Bi₃Se₄ in R3̄m, r2SCAN structure by r2SCAN + SOC (remark: without dispersion, so weakly bound layers or chains may lie too far apart) -> mean Fermi velocity vF 4.39 ×10⁵ m/s
Mn substituting for Si at the (110) twin boundary in MnP-type NiSi, 2.94 solute atoms per nm² by PBEsol + Landauer transport (remark: the same calculation in r2SCAN missed its lab check on pure metals' clean boundaries; what a magnetic solute adds depends strongly on the functional; may not be converged) -> RA_↑ 3.22 fΩ m², spin-down specific resistance 3.27 fΩ m²
V_O filled by two H in amorphous In-Ga-Zn-O, In:Ga:Zn = 5:1:6, mean over sites, Fermi level at the conduction band minimum, against ½O2 and ½H2 by DD-PBE0 (remark: a learned potential made the glass; not checked against measurements; some of its traps are shallow in r2SCAN, and may ionise in a larger cell) -> energy required to form the defect in charge state 0 3.37 eV
gaseous HfCl3(NiPr2)⁺, doublet, cation of: trichloro(diisopropylamido)hafnium by ωB97X-D3(BJ) -> Hf–Cl distance (center to ligand) 2.291 angstrom, d(Hf–N) 2.213 angstrom, smallest chlorine–hafnium–chlorine angle 108 °, max. bond angle Cl-Hf-Cl 114 °, smallest angle between Hf–Cl and Hf–N bonds at the same Hf atom 106 °, maximum bond angle θ(Cl-Hf-N) 111 °
lone cobalt (Co) atom on free-standing pristine monolayer h-BN, lattice stretched 4% in both in-plane directions by rev-vdW-DF2 on r2SCAN+rVV10 geometries (remark: not checked against measurements; assumes that the spin changes freely) -> energy barrier for passing through the monolayer from the landing site 3.39 eV
(OH + H)/Si(100)-(2×1) (one pair per dimer, all OH on one side of the row), C atom (in C5H8O2; bonded to 3 H and C; one of 2 alike) of reacted acetylacetone (enol) (inserted into a surface Si-Si bond), coverage 0.85 per nm² by r2SCAN on r2SCAN+rVV10 geometries (remark: other products may be lower) -> atoms-in-molecules (AIM) charge on C in the ground state 0.02 e, Bader charge on core-ionised C, counting the hole's positive charge -1.09 e, increase in the adsorbate's Bader electron population with the core hole (an overestimate of the charge transfer) 0.21, spread of initial-state C 1s binding-energy shifts over like sites (maximum minus minimum) 0.16 eV
formation of Si(OH)₄ and SiH₃(NHSiH₃) from H₂O and Si(OH)₃(N(SiH₃)₂) in an aqueous medium, undissociated molecules at 1 mol/L in pure water, no explicit solvent by ωB97M-V/C-PCM//B3LYP-D4 (remark: checked against only a few measurements) -> reaction free energy at 25 °C -42.1 kJ mol⁻¹
bare (111)-oriented rhodium surface, N atom (in N2; bonded to N, and to Rh of the surface) of reacted N2O (split into N2 (on Rh) and O (on Rh)), coverage 1.01 per nm² by r2SCAN on r2SCAN+rVV10 geometries (remark: other products may be lower) -> atoms-in-molecules (AIM) charge on N in the ground state -0.54 e, Bader charge on core-ionised N, counting the hole's positive charge -0.77 e, increase in the adsorbate's Bader electron population with the core hole (an overestimate of the charge transfer) 0.91
boron-doped ZrO₂, monoclinic P21/c polymorph, 12.5% cation-site substitution, 3.12% of O sites vacant as compensation, stress-free, one quasi-random Zr28B4O62 cell by DFT (LDA) (remark: not checked against measurements; the polar phase is strongly distorted) -> energy difference from the polar Pca2_1 phase, E − E(Pca2_1) -45.2 meV per formula unit
monoclinic hafnium oxide, native Hf interstitial, net spin 1 μB at charge +3 and 0 μB at charge +2 by DD-r2SCAN (remark: such values missed their lab check) -> vertical transition energy for radiative electron capture, initial charge state +3 1.27 eV, vertical electron photoionization energy of the defect in charge state +2 2.96 eV
C2/m CuAl(010) / 4 atomic planes of hcp Ru(0001) / C2/m CuAl(010) junction, listed from the bottom up, matched at 1:11:1 surface cells, strained by up to 3.5%, each crystal's close-packed rows turned from the last one's by 5° then 5° by DFT-r2SCAN (remark: an idealized interface) -> interlayer spacing (between the Ru and the upper CuAl) 2.14 Å, d_min(Ru–Al) across the Ru/upper CuAl interface 2.50 angstrom, d_min(Ru–Cu) across the Ru/upper CuAl interface 2.62 angstrom
BN in F-43m, O on N's site next to a vacancy of B, charge -2, atom: N with 3 B at 1.46 to 1.47 Å, 1.7 Å from the defect by PBEsol ΔSCF on r2SCAN geometries (remark: such values missed their lab check) -> N 1s binding energy shift with respect to the pristine bulk -3.62 eV
O-site vacancy in 1:1 In:Zn amorphous oxide (cation atomic ratio) by DFT-HSE06 (remark: a learned potential made the glass; not checked against measurements; the RPA puts such levels lower in energy; some of its traps are shallow in r2SCAN, and may ionise in a larger cell) -> σ[ε(+2/0)] over samples, each charge at its lowest-energy site 0.12 eV
gaseous AsCl2⁻, singlet, anion of: arsenic dichloride by B2GP-PLYP-D3(BJ)//ωB97X-D3(BJ) (remark: a ground state's spin is unsure) -> ΔE(singlet → triplet) excluding zero-point energy 0.05 eV
gas-phase reaction SiH3Cl + NH3 → SiH2Cl(NH2) + H2 by CCSD(T)//PBE0-D3(BJ) -> enthalpy of reaction at 298 K -54.4 kJ mol⁻¹
gas-phase dissociative ionization e⁻ + Ru(allyl)I(CO) → RuI(CO) + allyl⁺ + 2 e⁻ by PBE0-D3(BJ)//ωB97X-D3(BJ) (remark: not checked against measurements; a ground state's spin is unsure) -> Eth (thermochemical, 0 K) 11.40 eV
amorphous GaZnO_x (Ga/Zn = 5/1), Ga atom (with a share of the trapped electrons; neighbours O at 1.86, 1.88 and 1.93 Å; nearest metal Ga at 2.45 Å; 1.53 Å from the defect) at an O vacancy (charge 0; the missing O was bonded to 3 Ga; nearest metals Ga at 1.5 Å, Ga at 1.9 Å, Ga at 2.5 Å, Ga at 3.1 Å and Ga at 3.5 Å) by HSE06 on r2SCAN geometries (remark: such values missed their lab check; a learned potential made the glass; the sign means little, as η is near 1) -> C_Q (e²qQ/h) of ⁷¹Ga 17.8 MHz, ηQ 0.92
hydrogenated amorphous silicon carbonitride (SiCN:H) with 39% H (modelled as Si36N22C28H54), one CO molecule, at one cell's bottleneck, in a ring of 13 Si, 10 C and 3 N atoms, centred 1.81 Å from the nearest atom of the undisturbed glass, closest contact O to H 2.27 Å by r2SCAN on r2SCAN+rVV10 geometries (remark: not checked against measurements; the glass is a bond-switching model; for the intact gas, which may also react with the glass) -> gas permeation barrier, taken as the maximum insertion energy along the easiest path through the glass with respect to the free gas 0.63 eV, ETS − E_min for diffusion (TS: highest point of the easiest path through the glass, min: lowest-energy site) 0.72 eV
HfO₂-covered Si(001), O atom (bonded to 4 Hf at 2.05 to 2.27 Å; 2.6 Å from the defect's centre; 4.4 Å into the amorphous HfO2 from the interface) at an O vacancy (charge 0; 4.2 Å into the amorphous HfO2 from the interface) in a stack by HSE06 ΔSCF (remark: atoms' shifts narrowly missed their lab check; one small model of the interface) -> O 1s binding energy shift relative to the average inside the defect-free amorphous HfO₂ 0.41 eV
Ru (0001), bare, reaction Ru(EtCp)2 → C14H17Ru* + H* (by C-H scission; Ru(EtCp)2 = bis(ethylcyclopentadienyl)ruthenium) at a full inhibitor layer of bis(dimethylamino)dimethylsilane (bound by SiMe2(NMe2)2 → SiC6H17N2* + ½ H2; 1.9 per nm²), less one molecule per cell,, 1.57 nm² cell, gas at 10 Pa by transition-state theory on rev-vdW-DF2//r2SCAN+rVV10 (remark: not checked against measurements; an unconfirmed saddle; assumes that the H is carried off; with estimated vibrations) -> log₁₀ of the net reaction rate per surface site (s⁻¹) at 150 °C, side reactions ignored 4.2, log₁₀ of the net reaction rate per surface site (s⁻¹) at 250 °C, side reactions ignored 4.0, log₁₀ of the net reaction rate per surface site (s⁻¹) at 350 °C, side reactions ignored 3.5
WSi2 in I4/mmm, randomly placed interstitial H atoms, 3.2 per 100 lattice sites by DFT-PBEsol -> d_min(H–H) 3.08 angstrom, smallest separation between any hydrogen atom and its nearest tungsten neighbour 1.85 angstrom, smallest separation between any hydrogen atom and its nearest silicon neighbour 1.78 angstrom, d_min(W–W) 3.18 angstrom, smallest separation between any tungsten atom and its nearest silicon neighbour 2.52 angstrom, d_min(Si–Si) 2.50 angstrom
dissociative ionization of gas-phase MgFCl by electron impact to give MgCl⁺ + F + 2e⁻ by CCSD(T)//ωB97X-D3(BJ) (remark: not checked against measurements) -> Eth (thermochemical, 0 K) 13.74 eV
the reaction CH3* → CH2* + H* on Al-terminated RuAl(100) precovered with 7.4 CH3 per nm², 1.07 nm² cell by rev-vdW-DF2 (remark: this method missed its lab check on clean surfaces' barriers; the layer rearranges into a higher form than its reference, and a lower one may exist) -> forward barrier Ea,fwd, referenced to the adsorbed reactant 1.51 eV
cyclo[CH(SiI3)CHCHCHCH] adsorbed on Co/Si-terminated CoSi(100) by detailed balance with unit sticking on rev-vdW-DF2 (remark: this method missed its lab check on binding energies) -> log10(k_des/s⁻¹) at 200 °C -4.7, log10(k_des/s⁻¹) at 300 °C -0.5, log10(k_des/s⁻¹) at 400 °C 2.4